DFT results

HSE06 + SOC run on Ag2HgGeSe3S (Cm, #8), electron transport finished: Seebeck coefficient at 600 K (doping 1e+18 per cm³) = -326 μV/K, Seebeck coefficient at 600 K (doping 1e+19 per cm³) = -150 μV/K, Seebeck coefficient at 600 K (doping 1e+20 per cm³) = -51 μV/K
r2SCAN + SOC run on K3HSe2O8 (C2/c, #15), electron transport finished: Seebeck coefficient at 600 K (doping 1e+18 per cm³) = -518 μV/K, Seebeck coefficient at 600 K (doping 1e+19 per cm³) = -322 μV/K, Seebeck coefficient at 600 K (doping 1e+20 per cm³) = -144 μV/K
r2SCAN + SOC run on SrAgScS3 (P2_1/m, #11), electron transport (remark: The undoped crystal's own electrons and holes change the coefficient by 10 μV/K or more up to 10¹⁸ per cm³ at 900 K, and the second set's often at heavier doping and lower temperature too. Those values hang on the gap, and on giving electrons and holes the same relaxation time. r2SCAN usually makes a gap too narrow. HSE06 gives these bands a gap of 1.61 eV) finished: Seebeck coefficient at 600 K (doping 1e+18 per cm³) = -542 μV/K, Seebeck coefficient at 600 K (doping 1e+19 per cm³) = -346 μV/K, Seebeck coefficient at 600 K (doping 1e+20 per cm³) = -162 μV/K, Seebeck coefficient at 600 K (doping 1e+21 per cm³) = -39 μV/K
HSE06 + SOC run on WMoSe3S (P-6m2), holes finished: Seebeck coefficient at 600 K (doping 1e+18 per cm³) = 490 μV/K, Seebeck coefficient at 600 K (doping 1e+19 per cm³) = 296 μV/K, Seebeck coefficient at 600 K (doping 1e+20 per cm³) = 137 μV/K, Seebeck coefficient at 600 K (doping 1e+21 per cm³) = 66 μV/K